* cubic C [Fd3̄m], pair made of a substitutional Be atom and a substitutional O atom (Be_C–O_C), charge -1, Cs symmetry, atom: the defect's Be, with 1 O and 3 C as neighbours: DFT (r2SCAN) single-atom (Einstein) wavenumber (stiffest axis, with all other atoms held) 1002 cm-1, single-atom (Einstein) wavenumber (middle axis, with all other atoms held) 983 cm-1, single-atom (Einstein) wavenumber (softest axis, with all other atoms held) 812 cm-1
* monoclinic Ga₂O₃, pair made of a substitutional Mg impurity at the Ga site and a substitutional S impurity at the O site (Mg_Ga–S_O), charge +3, at a 6-fold site of Ga and a 3-fold site of O, C1 symmetry, atom: the defect's S, with 2 O, 1 Ga and 1 Mg as neighbours: DFT (r2SCAN) single-atom (Einstein) wavenumber (stiffest axis, with all other atoms held) 550 cm-1, single-atom (Einstein) wavenumber (middle axis, with all other atoms held) 520 cm-1, single-atom (Einstein) wavenumber (softest axis, with all other atoms held) 397 cm-1